At the HSE06+D3(BJ) level, Zn substituting for Ga (4-fold site) in inverse spinel MgGa2O4 (space group Imma, no. 74) (1 of 16 replaced) shows a calculated largest energy gap near the Fermi level of 3.944 eV, a calculated occupied-unoccupied gap of 0.246 eV, a total magnetic moment per cell of 1 Bohr magnetons and a largest on-site spin moment of 0.214 Bohr magnetons. According to GGA-PBEsol, CsCl-type CoSi (space group Pm-3m, no. 221) has a lattice constant a of 2.761 Å, a density of 6.862 g/cm3, an average nearest-neighbour interatomic distance of 2.392 Å and a shortest interatomic contact of 2.392 Å. Measurements on CoSi (P213) find a density of 6.582 g/cm³ (X-ray). According to GGA-PBEsol, the (10-10) surface of Hf2TiN3 (space group P-3m1) (8.1 Å film) has a density of states within about 0.2 eV of the Fermi energy of 0.464 states/eV per atom. According to RPBE, a body-centered cubic K(111) slab (t_film = 7.6 Å) (remark: doubtful: it includes the strain energy of another functional's geometry) has a specific surface energy of 0.11 J/m². As measured, K (Im-3m) has a mean surface energy of 0.12 J/m². At the GGA-PBE level, a CdHgTe2(11-20) slab (space group R3m, no. 160) (t_film = 4.7 Å) shows an electron affinity χ of 3.70 eV. At the GGA-PBEsol level, the (101) surface of ThCr2Si2-type BaRh2As2 (space group I4/mmm) (11.5 Å film) shows a calculated energy band gap of 0.00 eV. According to r²SCAN, a Ge3C(11-20) slab (space group P3m1, no. 156) (t_film = 3.6 Å) (remark: doubtful: it includes the strain energy of another functional's geometry) has a specific surface energy of 0.44 J/m². At the RPBE level, Cs substituting for Sr in SrGaAlTe4 (space group I222, no. 23) (1 of 4 replaced) (remark: doubtful: it includes the strain energy of another functional's geometry) shows a ΔE_sub of 1.89 eV. At the r²SCAN+SOC level, In substituting for Zn in VZn3 (space group Pm-3m) (1 in 24) shows a density of states within about 0.4 eV of the Fermi energy of 0.461 states/eV per atom. At the GGA-PBE level, a (110) film of RuNi (about 9 Å thick ({100} on the underlying cubic axes), with Fe for the outermost Ru) shows a magnetization M of 0.80 Bohr magnetons per atom. At the revPBE level, neutral H at an interstitial site in Si5C2Ge3 (space group R3m, no. 160) (30 atoms/cell) shows a density of states within about 0.4 eV of the Fermi energy of 0.139 states/eV per atom. According to GGA-PBEsol, neutral H at an interstitial site in MgO (54-atom supercell, Mg-rich conditions) has an E_form of 3.73 eV. According to r²SCAN, a LiScS2(11-20) slab (space group P-6m2, no. 187) (t_film = 4.3 Å) (remark: doubtful: it includes the strain energy of another functional's geometry) has a specific surface energy of 0.41 J/m². According to SevenNet-l3i5 (machine-learned potential), As substituting for S in a sheet of InGaSSe (1 of 9 replaced) has a ΔE_sub of 0.97 eV. According to GGA-PBEsol, N substituting for O (next to 2 Nb) in K2SbNbO6 (space group Amm2) (8.33% N) has a lattice constant a of 7.949 Å, a b-axis length of 5.673 Å, a c-axis length of 5.673 Å, a ⟨d⟩ from the doped site to its 2 NNs of 2.026 Å and a volumetric strain based on volume per atom of 1.012 %. According to PBEsol+D3, CsKAgSbCl6 (space group F-43m, no. 216) (remark: doubtful: the cell and its end members may not have kept one structure) has a Cs2AgSbCl6–K2AgSbCl6 mixing energy (Fm-3m endmembers as reference) of 0.379 meV per atom. According to GGA-PBE, CdHg3Sb4S8Cl4 (space group Pm, no. 6) has a hole effective mass mh* harmonically averaged over directions of 1.553 m_0 and a CdSbS2Cl–HgSbS2Cl mixing energy (Pnma endmembers as reference) of 2.003 meV per atom. At the PET-OMAD-S (machine-learned potential) level, the (11-20) surface of NaYS2 (space group R-3m) (8.0 Å film) shows a specific surface energy of 0.86 J/m². According to r²SCAN+rVV10, a neutral Si vacancy in zinc-blende SiGe (space group F-43m) (54-atom cell, Ge-rich) (remark: doubtful) has an E_form of 2.58 eV. According to PBE+D3(BJ), Se substituting for S (next to 3 Mo) in TiMoS4 (space group P-6m2) (1 in 16) has a density of states within about 0.4 eV of the Fermi energy of 0.243 states/eV per atom. At the GGA-PBE level, the (10-10) surface of TiTaN2 (space group P-3m1) (12.7 Å film) shows a workfunction of 4.10 eV. At the r²SCAN+D3(BJ) level, a neutral Al vacancy (5-fold site) in Al2O3 (space group R3m) (35-atom cell, O-rich) (remark: doubtful: it includes the strain energy of another functional's geometry) shows an E_form of 3.99 eV. At the PET-OMAD-S (machine-learned potential) level, a Ru2Si(001) slab (space group Pnma, no. 62) (t_film = 7.4 Å) shows a specific surface energy of 2.53 J/m². According to r²SCAN, B substituting for P in MnCoP (space group Pnma) (25% B) has a density of states within about 0.4 eV of the Fermi energy of 0.401 states/eV per atom, a spin polarization near the Fermi level of -33.92 %, a total magnetic moment per cell of 14.08 Bohr magnetons and a largest on-site spin moment of 3.289 Bohr magnetons. At the r²SCAN level, a Zn5SeTe4(11-20) slab (space group R3m, no. 160) (t_film = 6.4 Å) shows an average nearest-neighbour interatomic distance of 2.540 Å, a film thickness measured between the outermost atomic centers of 4.688 Å and a shortest interatomic contact of 2.384 Å. At the GGA-PBEsol level, the (10-10) surface of LaPd2In (space group P63/mmc) (8.0 Å film) shows a specific surface energy of 1.40 J/m². At the rev-vdW-DF2 level, a 2D sheet of BN (space group P-6m2, no. 187) (3-layer) shows an electron affinity χ of 1.54 eV. Measurements on BN (cubic, F-43m) find an electron affinity of -0.3 eV. At the r²SCAN level, a WMoSi4(110) slab (space group Cmme, no. 67) (t_film = 7.8 Å) shows a workfunction of 4.89 eV. According to GGA-PBE, Cl substituting for O (next to 2 Ge and 1 Sn) in SnGeO4 (space group Cmmm, no. 65) (1 of 16 replaced) has a calculated occupied-unoccupied gap of 0.000 eV. At the GGA-PBEsol level, a sheet of Si3H shows a calculated energy band gap of 1.00 eV. According to DFT-LDA, a MoSn2(0001) slab (space group P6_222, no. 180) (t_film = 7.4 Å) has an average nearest-neighbour interatomic distance of 2.774 Å, a film thickness measured between the outermost atomic centers of 5.144 Å and a shortest interatomic contact of 2.668 Å. At the RPBE level, the (11-20) surface of RhPt (space group R-3m) (5.5 Å film) shows a density of states within about 0.2 eV of the Fermi energy of 1.987 states/eV per atom.